Computed values

formula; space group; case; method; remark; result
initially bare W(110), after adsorbing 14.2 F per nm²; -; 0.85 nm² cell; RPBE//r²SCAN+rVV10; r2SCAN+rVV10 missed its lab check on level shifts; "vacuum level relative to the Fermi level 5.18 eV; modification-induced work function change, ΔΦ 0.53 eV"
reaction TiH3(SH)(g) + e⁻ → TiH2(SH)(g) + H⁻(g); -; -; CCSD(T)//ωB97X-D3(BJ); not checked against measurements; 0 K thermochemical limit for the reaction 1.69 eV
wurtzite GaN; P63mc; Ge on Ga's site next to a vacancy of N, charge 0, atom: Ge with 3 N at 1.98 Å, part of the defect; r2SCAN; the vacancy's electrons may be shared out unevenly; ground-state Bader charge of Ge 1.01 e
Ir(111) surface with a 1/4 ML (2×2) oxygen overlayer in fcc hollow sites; -; "C atom (in C14H17Ru; bonded to H, 2 C and Ru; one of 8 alike) of the adsorbed product of the step Ru(EtCp)2 → C14H17Ru* + H* (Ru(EtCp)2 dissociates at a C-H bond of an ethyl's CH3), adsorbed at a surface density of 0.98 × 10¹⁴ per cm²"; PBEsol ΔSCF on r²SCAN+rVV10 geometries; "its lab check passed, but had no case like this; the product may have lower forms; the hole is probably overscreened in this small cell; a charge-transfer final state, so the main line may lie higher"; C 1s core-level binding energy relative to EF (calibrated against one experimental peak) 284.30 eV
(benzene)(1,3-cyclohexadiene)ruthenium adsorbed on bare RuAl(110); -; coverage 1.00 per nm², reacted: split into RuC12H13 (on Al and Ru) and H (on Ru), 3 Ru-C and 1 C-H bonds opened; rev-vdW-DF2; "the same calculation in r2SCAN+rVV10 missed its lab check; other products may be lower"; reactive adsorption energy from the gas (negative if exothermic) -2.97 eV
a-Ga2O3; -; one He atom; transition-state theory on r²SCAN+rVV10; "not checked against measurements; a learned potential made the glass; uncertain by an order of magnitude or more; a real film may be far more permeable"; "decadic logarithm of the gas permeability coefficient in mol/(m s Pa), low-concentration limit, 25 °C, median of 5 model cells -37.7; decadic logarithm of the gas permeability coefficient in mol/(m s Pa), low-concentration limit, 200 °C, median of 5 model cells -28.7; decadic logarithm of the gas permeability coefficient in mol/(m s Pa), low-concentration limit, 400 °C, median of 5 model cells -24.2"
Si(110) surface with all other surface sites capped by H; -; reaction H2S(g) → SH* + H* (dissociative adsorption) at two bonded surface atoms (bare Si and bare Si), in-plane supercell area 1.25 nm²; HSE06-D3(BJ)//r²SCAN+rVV10 with a ωB97M-V cluster correction; r2SCAN+rVV10 missed its lab check on barriers; "barrier height referenced to the adsorbed state 0.34 eV; ΔE‡ measured from the infinitely separated reactants -0.54 eV; reverse activation barrier Ea(rev) 2.26 eV"
atomic Cl adsorbed on Si-terminated hexagonal MoSi2(10-11); -; -; detailed balance with unit sticking on r²SCAN+rVV10//rev-vdW-DF2; the same calculation in rev-vdW-DF2 missed its lab check on binding energies; "log10(k_des/s⁻¹) at 200 °C -24.7; log10(k_des/s⁻¹) at 300 °C -17.9; log10(k_des/s⁻¹) at 400 °C -13.1"
bare C54-TiSi2(001); -; "surface Ti atom (bonded to H and 8 Si; 0.1 Å above the adsorbate-free surface's top heavy atom) beside intact adsorbed SiH4, coverage 0.64 per nm²"; PBEsol ΔSCF on r²SCAN+rVV10 geometries; "its lab check passed, but had no case like this; the thin slab distorts; the surface is metastable, as it has a lower form"; Ti 2p3/2 BE shift from the substrate signal 0.53 eV
bare Ru(0001); -; "Si atom (in SiH; bonded to H, and to 3 Ru of the surface; one of 2 alike) of reacted Si2H6 (split into H2Si2 (on Ru) and 4 × H (on Ru)), coverage 0.99 per nm²"; PBEsol ΔSCF on r²SCAN+rVV10 geometries; "not checked against measurements; other products may be lower"; Si 2p3/2 XPS chemical shift vs. Si bonded to 3 H and Si in Si2H6 vapor with the adsorbate-free substrate's work function added -1.96 eV
freestanding (101)-oriented tetragonal HfO2 (P42/nmc) thin film with a thickness of 5 cation layers; -; H2O adsorbed on both surfaces at 1 per 45 Å² each, indexed to lattice parameters 3.6, 3.6 and 5.2 Å; r²SCAN+rVV10; not checked against measurements; "eff. coordination no., cation layer 1 from the surface, avg. of both faces 5.9; eff. coordination no., cation layer 2 from the surface, avg. of both faces 6.8; eff. coordination no., cation layer 3 from the surface, avg. of both faces 6.8"
interstitially incorporated H close to where the Al2O3 film meets the 4H-SiC(0001) substrate; -; 1.2 Å into the amorphous Al2O3 from interface 1, the Si face, (0001), of 4H-SiC against Al2O3, bonded to 1 O at charge +1, bonded to 2 Al at charge -1; HSE06; one site in one model; "spin-only total magnetic moment of the supercell, charge state +1 0.00 μ_B; minimum bond length at the H atom (H–O bond), charge state +1 0.971 Å; net atomic charge on the H atom from IAO population analysis, charge state +1 0.42 e"